Simulation summary

Q: What does r²SCAN give for an H atom (neighbours Zn at 1.69 Å (which has 3 O), In at 2.10 Å (4 O); nearest O at 2.75 and 2.83 Å) at an O vacancy holding one H (charge 0; as H on metal; the missing O was bonded to 2 In, 1 Ga and 1 Zn; nearest metals Zn at 2.1 Å, In at 2.2 Å, In at 2.2 Å, Ga at 2.2 Å and Zn at 3.4 Å) in amorphous phase of In-Ga-Zn-O with 2:1:3 cation stoichiometry (remark: a learned potential made the glass; this form is never the stable one in HSE06)?
A: The s-orbital spin population in the atom's PAW sphere is 0.034 electrons.

Q: What does LAK on r2SCAN geometries give for a Zn atom (neighbours O at 1.90, 1.91, 1.96 and 2.03 Å; nearest metal Zn at 2.81 Å; 4.6 Å from the defect) at an O vacancy (charge +1; the missing O was bonded to 2 Ga and 1 Zn; nearest metals Ga at 1.8 Å, Ga at 2.0 Å, Zn at 2.6 Å, Zn at 3.0 Å and Zn at 3.4 Å) in amorphous gallium zinc oxide with an atomic Ga:Zn ratio of 1:5 (remark: a learned potential made the glass; this form is never the stable one in HSE06)?
A: The s-orbital spin population in the atom's PAW sphere is 0.004 electrons, the p-projected spin density integrated over the atomic PAW sphere is 0.006 electrons and the l = 2 spin population in the atom's PAW augmentation sphere is 0.005 electrons.

Task: estimate the LAK on r2SCAN geometries result for a Ga atom (neighbours O at 1.85, 1.88 and 1.89 Å; H at 2.06 Å; nearest metal Ga at 2.71 Å; 1.79 Å from the defect) with the most spin in its sphere at an O vacancy holding one H (charge 0; as H on metal; the missing O was bonded to 3 Ga; nearest metals Ga at 1.6 Å, Ga at 1.8 Å, Ga at 2.0 Å, Ga at 3.2 Å and Ga at 3.4 Å) in amorphous Ga2O3 (a-Ga2O3) (remark: a learned potential made the glass; this form is never the stable one in HSE06).
Answer: s-orbital spin population in the atom's PAW sphere 0.064 electrons, p-projected spin density integrated over the atomic PAW sphere 0.062 electrons and l = 2 spin population in the atom's PAW augmentation sphere 0.010 electrons

Task: estimate the LAK on r2SCAN geometries result for an O atom (neighbours Zn at 1.89 Å (which has 3 O), Zn at 2.03 Å (4 O), Zn at 2.05 Å (4 O), In at 2.08 Å (5 O); 3.24 Å from the defect) at an O vacancy (charge +1; the missing O was bonded to 1 In, 1 Ga and 2 Zn; nearest metals Zn at 1.8 Å, Zn at 1.8 Å, In at 2.6 Å, Ga at 2.9 Å and Zn at 3.5 Å) in amorphous In-Ga-Zn oxide (In:Ga:Zn = 5:1:6) (remark: a learned potential made the glass; it may ionize in a larger cell; this form is never the stable one in HSE06).
Answer: s-orbital spin population in the atom's PAW sphere 0.004 electrons and p-projected spin density integrated over the atomic PAW sphere 0.030 electrons

Task: estimate the r²SCAN result for an O atom (neighbours Zn at 1.88 Å (which has 2 O), Zn at 1.90 Å (4 O), In at 2.14 Å (5 O); 3.37 Å from the defect) at an O vacancy holding one H (charge 0; as H on metal; the missing O was bonded to 2 In, 1 Ga and 1 Zn; nearest metals Zn at 1.6 Å, In at 2.1 Å, In at 2.7 Å, Ga at 3.2 Å and Zn at 3.5 Å) in amorphous InGaZnO4 with a low mass density of 5.53 g cm⁻³ (remark: a learned potential made the glass; this form is never the stable one in HSE06).
Answer: s-orbital spin population in the atom's PAW sphere 0.004 electrons and p-projected spin density integrated over the atomic PAW sphere 0.051 electrons

Task: estimate the HSE06 on r2SCAN geometries result for a Zn atom (neighbours O at 1.90, 1.96, 2.07 and 2.34 Å; nearest metal Ga at 3.04 Å; 2.32 Å from the defect) at an O vacancy (charge +1; the missing O was bonded to 1 In, 2 Ga and 1 Zn; nearest metals Ga at 1.8 Å, Zn at 2.3 Å, Ga at 2.4 Å, In at 2.5 Å and Ga at 3.6 Å) in amorphous In-Ga-Zn oxide (In:Ga:Zn = 1:2:1) (remark: a learned potential made the glass; this form is never the stable one in HSE06).
Answer: s-orbital spin population in the atom's PAW sphere 0.006 electrons, p-projected spin density integrated over the atomic PAW sphere 0.008 electrons and l = 2 spin population in the atom's PAW augmentation sphere 0.005 electrons

Q: What does HSE06 on r2SCAN geometries give for an O atom (neighbours Ga at 1.84 Å (which has 4 O), Zn at 1.90 Å (3 O), Zn at 1.93 Å (4 O); 2.9 Å from the defect) at an O vacancy (charge +1; the missing O was bonded to 1 Ga and 2 Zn; nearest metals Ga at 1.6 Å, Zn at 1.9 Å, Zn at 1.9 Å, Zn at 3.4 Å and Zn at 3.5 Å) in amorphous gallium zinc oxide with an atomic Ga:Zn ratio of 1:1 (remark: a learned potential made the glass; this form is never the stable one in HSE06)?
A: The s-orbital spin population in the atom's PAW sphere is 0.006 electrons and the p-projected spin density integrated over the atomic PAW sphere is 0.028 electrons.

Q: What does LAK on r2SCAN geometries give for a Ga atom (neighbours O at 1.84, 1.93, 1.93 and 1.95 Å; nearest metal Ga at 3.03 Å; 1.9 Å from the defect) at an O vacancy (charge +1; the missing O was bonded to 1 In and 2 Ga; nearest metals In at 1.9 Å, Ga at 1.9 Å, Ga at 2.3 Å, Ga at 3.1 Å and Ga at 3.7 Å) in amorphous indium gallium oxide with an atomic In:Ga ratio of 1:2 (remark: a learned potential made the glass; this form is never the stable one in HSE06)?
A: The s-orbital spin population in the atom's PAW sphere is 0.045 electrons, the p-projected spin density integrated over the atomic PAW sphere is 0.046 electrons and the l = 2 spin population in the atom's PAW augmentation sphere is 0.011 electrons.

Task: estimate the r²SCAN result for a Zn atom (neighbours O at 1.98, 2.00, 2.01, 2.08 and 2.47 Å; H at 1.70 Å; nearest metal Zn at 2.89 Å; 1.7 Å from the defect) at interstitial H (charge 0; as H on metal; nearest metals Zn at 1.7 Å, In at 2.1 Å, In at 2.4 Å, In at 3.0 Å and In at 3.3 Å) in amorphous indium zinc oxide with an atomic In:Zn ratio of 1:1 (remark: a learned potential made the glass; the structure isn't a minimum in HSE06; this form is never the stable one in HSE06).
Answer: s-orbital spin population in the atom's PAW sphere -0.014 electrons, p-projected spin density integrated over the atomic PAW sphere -0.009 electrons and l = 2 spin population in the atom's PAW augmentation sphere 0.103 electrons

Q: What does LAK on r2SCAN geometries give for an In atom (neighbours O at 2.04, 2.08, 2.12 and 2.13 Å; nearest metal Zn at 3.07 Å; 2.02 Å from the defect) at an O vacancy (charge +1; the missing O was bonded to 3 In; nearest metals In at 2.0 Å, In at 2.0 Å, In at 2.2 Å, Zn at 3.2 Å and Zn at 3.2 Å) in amorphous In-Zn oxide (In:Zn = 1:5) (remark: a learned potential made the glass; it may ionize in a larger cell; this form is never the stable one in HSE06)?
A: The s-orbital spin population in the atom's PAW sphere is 0.004 electrons, the p-projected spin density integrated over the atomic PAW sphere is 0.002 electrons and the l = 2 spin population in the atom's PAW augmentation sphere is 0.004 electrons.

Q: What does HSE06 on r2SCAN geometries give for an In atom (neighbours O at 2.08, 2.08, 2.13, 2.20 and 2.22 Å; nearest metal Ga at 3.18 Å; 4.36 Å from the defect) at an O vacancy (charge +1; the missing O was bonded to 3 In and 1 Ga; nearest metals Ga at 1.7 Å, In at 2.2 Å, In at 2.5 Å, In at 2.9 Å and In at 3.4 Å) in amorphous phase of In-Ga-Zn-O with 3:1:1 cation stoichiometry (remark: a learned potential made the glass; this form is never the stable one in HSE06)?
A: The s-orbital spin population in the atom's PAW sphere is 0.002 electrons, the p-projected spin density integrated over the atomic PAW sphere is 0.000 electrons and the l = 2 spin population in the atom's PAW augmentation sphere is 0.000 electrons.

Task: estimate the r²SCAN result for a Ga atom (neighbours O at 1.82, 1.84 and 1.85 Å; nearest metal Ga at 2.75 Å; 1.92 Å from the defect) with the most spin in its sphere at an O vacancy holding one H (charge 0; as H on metal; the missing O was bonded to 3 Ga; nearest metals Ga at 1.6 Å, Ga at 1.9 Å, Ga at 2.1 Å, Ga at 3.6 Å and Ga at 3.6 Å) in amorphous gallium zinc oxide with an atomic Ga:Zn ratio of 2:1 (remark: a learned potential made the glass; this form is never the stable one in HSE06).
Answer: s-orbital spin population in the atom's PAW sphere 0.069 electrons, p-projected spin density integrated over the atomic PAW sphere 0.088 electrons and l = 2 spin population in the atom's PAW augmentation sphere 0.013 electrons

Task: estimate the HSE06 on r2SCAN geometries result for an O atom (neighbours Zn at 1.94 Å (which has 4 O), Zn at 1.97 Å (4 O), In at 2.04 Å (4 O); 2.31 Å from the defect) at interstitial H (charge 0; as H on metal; nearest metals Zn at 1.7 Å, In at 2.3 Å, Zn at 2.5 Å, Ga at 2.6 Å and Ga at 3.2 Å) in amorphous phase of In-Ga-Zn-O with 1:3:6 cation stoichiometry (remark: a learned potential made the glass; the structure isn't a minimum in HSE06; this form is never the stable one in HSE06).
Answer: s-orbital spin population in the atom's PAW sphere 0.007 electrons and p-projected spin density integrated over the atomic PAW sphere 0.227 electrons

Task: estimate the r²SCAN result for an O atom (neighbours Ga at 1.84 Å (which has 3 O), Ga at 1.87 Å (4 O), Zn at 2.20 Å (5 O), Zn at 2.23 Å (5 O); 2.95 Å from the defect) at an O vacancy (charge +1; the missing O was bonded to 3 Ga; nearest metals Ga at 1.7 Å, Ga at 1.9 Å, Ga at 2.1 Å, Ga at 2.8 Å and Zn at 3.1 Å) in amorphous gallium zinc oxide with an atomic Ga:Zn ratio of 5:1 (remark: a learned potential made the glass; this form is never the stable one in HSE06).
Answer: s-orbital spin population in the atom's PAW sphere 0.004 electrons and p-projected spin density integrated over the atomic PAW sphere 0.056 electrons

Task: estimate the r²SCAN result for an O atom (neighbours Ga at 1.87 Å (which has 3 O), Ga at 1.89 Å (4 O), Ga at 1.91 Å (4 O); 3.02 Å from the defect) at an O vacancy (charge +1; the missing O was bonded to 1 In and 2 Ga; nearest metals Ga at 1.7 Å, In at 2.1 Å, Ga at 2.6 Å, Ga at 2.6 Å and Ga at 3.4 Å) in amorphous phase of In-Ga-Zn-O with 2:3:1 cation stoichiometry (remark: a learned potential made the glass; this form is never the stable one in HSE06).
Answer: s-orbital spin population in the atom's PAW sphere 0.007 electrons and p-projected spin density integrated over the atomic PAW sphere 0.031 electrons

Q: What does HSE06 on r2SCAN geometries give for an In atom (neighbours O at 2.01, 2.11, 2.12, 2.20 and 2.57 Å; H at 2.21 Å; nearest metal In at 3.36 Å; 2.21 Å from the defect) at an O vacancy holding two H (charge +1; as H2; the missing O was bonded to 3 Ga; nearest metals Ga at 1.8 Å, Ga at 2.2 Å, Ga at 2.3 Å, Ga at 3.3 Å and In at 3.4 Å) in amorphous indium gallium oxide with an atomic In:Ga ratio of 1:1 (remark: a learned potential made the glass; it may ionize in a larger cell; this form is never the stable one in HSE06)?
A: The s-orbital spin population in the atom's PAW sphere is 0.047 electrons, the p-projected spin density integrated over the atomic PAW sphere is 0.032 electrons and the l = 2 spin population in the atom's PAW augmentation sphere is 0.009 electrons.

Task: estimate the LAK on r2SCAN geometries result for an O atom (neighbours Zn at 1.97 Å (which has 4 O), Zn at 2.00 Å (5 O), Ga at 2.03 Å (5 O), In at 2.35 Å (4 O); 3.25 Å from the defect) at an O vacancy holding one H (charge 0; as H on metal; the missing O was bonded to 1 In, 1 Ga and 1 Zn; nearest metals Ga at 1.7 Å, In at 1.8 Å, Zn at 2.1 Å, Ga at 3.5 Å and Zn at 3.6 Å) in amorphous phase of In-Ga-Zn-O with 1:4:1 cation stoichiometry (remark: a learned potential made the glass; it may ionize in a larger cell; this form is never the stable one in HSE06).
Answer: s-orbital spin population in the atom's PAW sphere 0.007 electrons and p-projected spin density integrated over the atomic PAW sphere 0.049 electrons

Q: What does HSE06 on r2SCAN geometries give for an O atom (neighbours Ga at 1.86 Å (which has 4 O), Zn at 2.04 Å (4 O), In at 2.21 Å (5 O), In at 2.61 Å (4 O); 4.44 Å from the defect) at an O vacancy holding one H (charge 0; as H on metal; the missing O was bonded to 1 In, 1 Ga and 1 Zn; nearest metals Ga at 1.8 Å, Zn at 1.9 Å, In at 2.7 Å, Zn at 3.0 Å and Zn at 3.3 Å) in amorphous phase of In-Ga-Zn-O with 2:1:2 cation stoichiometry (remark: a learned potential made the glass; it may ionize in a larger cell; this form is never the stable one in HSE06)?
A: The s-orbital spin population in the atom's PAW sphere is 0.013 electrons and the p-projected spin density integrated over the atomic PAW sphere is 0.034 electrons.

Task: estimate the HSE06 on r2SCAN geometries result for an In atom (neighbours O at 2.10, 2.10, 2.23, 2.24, 2.40 and 2.44 Å; nearest metal Ga at 3.07 Å; 3.75 Å from the defect) at an O vacancy (charge +1; the missing O was bonded to 1 In and 3 Ga; nearest metals Ga at 1.6 Å, Ga at 1.8 Å, Ga at 2.3 Å, In at 2.4 Å and Ga at 3.2 Å) in amorphous In-Ga-Zn oxide (In:Ga:Zn = 1:3:2) (remark: a learned potential made the glass; this form is never the stable one in HSE06).
Answer: s-orbital spin population in the atom's PAW sphere 0.002 electrons, p-projected spin density integrated over the atomic PAW sphere 0.000 electrons and l = 2 spin population in the atom's PAW augmentation sphere 0.000 electrons

Task: estimate the HSE06 on r2SCAN geometries result for an In atom (neighbours O at 2.08, 2.11, 2.12, 2.19 and 2.19 Å; nearest metal Ga at 2.97 Å; 2.96 Å from the defect) at an O vacancy (charge +1; the missing O was bonded to 1 In and 2 Ga; nearest metals Ga at 1.8 Å, In at 1.9 Å, Ga at 2.9 Å, In at 3.0 Å and Zn at 3.3 Å) in amorphous phase of In-Ga-Zn-O with 4:2:3 cation stoichiometry (remark: a learned potential made the glass; this form is never the stable one in HSE06).
Answer: s-orbital spin population in the atom's PAW sphere -0.002 electrons, p-projected spin density integrated over the atomic PAW sphere -0.002 electrons and l = 2 spin population in the atom's PAW augmentation sphere 0.000 electrons

Q: What does HSE06 on r2SCAN geometries give for an In atom (neighbours O at 2.13, 2.14, 2.14, 2.15 and 2.24 Å; nearest metal Ga at 3.26 Å; 5.5 Å from the defect) at an O vacancy holding one H (charge 0; as H on metal; the missing O was bonded to 3 In; nearest metals In at 2.1 Å, In at 2.1 Å, In at 3.1 Å, In at 3.7 Å and Ga at 3.7 Å) in amorphous phase of In-Ga-Zn-O with 10:1:1 cation stoichiometry (remark: a learned potential made the glass; it may ionize in a larger cell; this form is never the stable one in HSE06)?
A: The s-orbital spin population in the atom's PAW sphere is 0.007 electrons, the p-projected spin density integrated over the atomic PAW sphere is 0.002 electrons and the l = 2 spin population in the atom's PAW augmentation sphere is 0.001 electrons.

Q: What does r²SCAN give for an In atom (neighbours O at 2.11, 2.12, 2.17, 2.20 and 2.21 Å; nearest metal Ga at 3.10 Å; 4.76 Å from the defect) at an O vacancy holding one H (charge 0; as H on metal; the missing O was bonded to 1 In, 1 Ga and 1 Zn; nearest metals Zn at 2.0 Å, Ga at 2.2 Å, In at 2.2 Å, Ga at 3.0 Å and Zn at 3.5 Å) in amorphous phase of In-Ga-Zn-O with 2:1:1 cation stoichiometry (remark: a learned potential made the glass; the structure isn't a minimum in HSE06; it may ionize in a larger cell; this form is never the stable one in HSE06)?
A: The s-orbital spin population in the atom's PAW sphere is 0.004 electrons, the p-projected spin density integrated over the atomic PAW sphere is 0.006 electrons and the l = 2 spin population in the atom's PAW augmentation sphere is 0.005 electrons.

Task: estimate the r²SCAN result for a Ga atom (neighbours O at 1.85, 1.85, 1.88 and 1.89 Å; nearest metal Ga at 2.74 Å; 5.07 Å from the defect) at an O vacancy (charge +1; the missing O was bonded to 1 In, 1 Ga and 2 Zn; nearest metals In at 1.8 Å, Zn at 2.4 Å, Zn at 2.4 Å, Ga at 2.7 Å and Zn at 3.4 Å) in amorphous phase of In-Ga-Zn-O with 1:1:2 cation stoichiometry (remark: a learned potential made the glass; this form is never the stable one in HSE06).
Answer: s-orbital spin population in the atom's PAW sphere 0.003 electrons, p-projected spin density integrated over the atomic PAW sphere 0.004 electrons and l = 2 spin population in the atom's PAW augmentation sphere 0.001 electrons

Q: What does HSE06 on r2SCAN geometries give for an O atom (neighbours Ga at 1.95 Å (which has 4 O), Ga at 1.96 Å (3 O), Zn at 1.97 Å (4 O), Zn at 2.15 Å (4 O); 1.69 Å from the defect) at an O vacancy holding one H (charge 0; as H on metal; the missing O was bonded to 3 Ga; nearest metals Ga at 1.7 Å, Ga at 1.9 Å, Ga at 2.1 Å, Zn at 2.6 Å and Zn at 3.4 Å) in amorphous Ga-Zn oxide (Ga:Zn = 1:2) (remark: a learned potential made the glass; it may ionize in a larger cell; this form is never the stable one in HSE06)?
A: The s-orbital spin population in the atom's PAW sphere is 0.009 electrons and the p-projected spin density integrated over the atomic PAW sphere is 0.048 electrons.